Computed values

[r²SCAN+rVV10] hydroxyl-terminated α-Al2O3(0001) (15.3 μ-OH/nm²), band of the O-H stretch of hydrogen-bonded OH bonded to two Al and Hf (the lower in wavenumber of 2 such; one mode per cell) at the reacting site after the step O-HfCl3* + H2O → O-HfCl2(OH)* + HCl (earlier: HfCl4 binds at O-H and loses Cl as HCl), computational cell 1.4 nm² in area (remark: not checked against measurements; the product may have lower forms): infrared intensity (per cell, field normal to the surface) = 4.5 km/mol
[DFT-PBEsol] H–Si(100)(2×1) with one Si–H bond per dimer atom, band of the twist of CH2 bonded to C and Si (mixed with the rock of CH3 bonded to C; the lower in wavenumber of 2 such; one mode per cell) at the reacting site after the step Si-H* + Si(nPr)(OMe)3 → Si-Si(nPr)(OMe)2* + MeOH, computational cell 1.2 nm² in area (remark: not checked against measurements; the product may have lower forms; rough, from few k-points): infrared intensity (per cell, summed over both in-plane directions) = 13 km/mol
[r²SCAN+rVV10] amorphous Si3N4 with 4.3 NH2/nm² and 4.3 NH/nm², band of the Si-N stretch of NH2 bonded to Si (mixed with the motion of the slab's own bonds; wag of NH2 bonded to Si; 6 modes per cell), computational cell 1.2 nm² in area (remark: not checked against measurements; one small patch, and a learned potential made the glass): infrared intensity (per cell, field normal to the surface) = 120 km/mol
[DFT-PBEsol] a-Si2N2O surface (1.7 NH2 nm⁻², 3.4 OH nm⁻², 3.4 NH nm⁻²), band of the Si-O stretch of OH bonded to Si (the lower in wavenumber of 2 such; 2 modes per cell), computational cell 1.2 nm² in area (remark: not checked against measurements; one small patch, and a learned potential made the glass): infrared intensity (per cell, field normal to the surface) = 2.3 km/mol
[DFT-PBEsol] hydroxylated α-cristobalite SiO2(101) (single silanols, 4.9 OH/nm²), band of the O-H stretch of hydrogen-bonded OH bonded to Si (the higher in wavenumber of 2 such; one mode per cell) at the reacting site after the step Hf-O-H* + SiCl4 → Hf-O-SiCl3* + HCl (earlier: HfCl4 binds at O-H and loses Cl as HCl, then H2O replaces the grafted group's Cl with OH, releasing HCl (three times)), computational cell 1.6 nm² in area (remark: not checked against measurements; a dipole slope is far from the other methods'; the product may have lower forms): infrared intensity (per cell, field normal to the surface) = 430 km/mol
[r²SCAN+rVV10] otherwise hydrogen-terminated 4H-SiC(11-20) surface, band of the C-Si stretch of SiH3 bonded to C (mixed with the motion of the slab's own bonds; one mode per cell) at the reacting site after the step SiH4(g) → SiH3* + H* (at two bonded surface atoms (bare Si and bare C)), computational cell 1.1 nm² in area (remark: not checked against measurements; the product may have lower forms): infrared intensity (per cell, field normal to the surface) = 11 km/mol
[rev-vdW-DF2] Ge(100)-(2×1), with one H on each dimer atom, band of the bend of GeH bonded to three Ge (4 modes per cell) at the reacting site before the step Ge-H* + HfCl4 → Ge-HfCl3* + HCl, 1.3 nm² cell (remark: not checked against measurements): infrared intensity (per cell, field normal to the surface) = 0.4 km/mol
[rev-vdW-DF2] Si0.5Ge0.5(100)-(2×1), with one H on each dimer atom, band of the Ge-H stretch of GeH bonded to two Ge and Si (one mode per cell) at the reacting site after the step Si-H* + Hf(NMe2)4 → Si-Hf(NMe2)3* + HNMe2, 1.2 nm² cell (remark: not checked against measurements; one random arrangement of the alloy; the product may have lower forms): infrared intensity (per cell, field normal to the surface) = 20 km/mol
[r²SCAN+rVV10] hydroxylated m-HfO2(001) surface at a bridging OH coverage of 7.6 nm⁻², band of the Hf-Cl stretch of Cl bonded to two Hf (mixed with the skeletal bend at Hf bonded to Cl and six O; one mode per cell) at the reacting site after the step O-H* + HfCl4 → O-HfCl3* + HCl, computational cell 1.1 nm² in area (remark: not checked against measurements; the product may have lower forms; less sure, as it couples to atoms that were held): infrared intensity (per cell, field normal to the surface) = 3.1 km/mol
[DFT-PBEsol] AlN(10-10) surface with each top-layer Al capped by one NH2 and each top-layer N by one H, band of the N-H stretch of weakly hydrogen-bonded NH bonded to three Al (one mode per cell) at the reacting site before the step N-H* + Hf(NEtMe)4 → N-Hf(NEtMe)3* + HNEtMe, computational cell 0.9 nm² in area (remark: not checked against measurements): infrared intensity (per cell, field normal to the surface) = 23 km/mol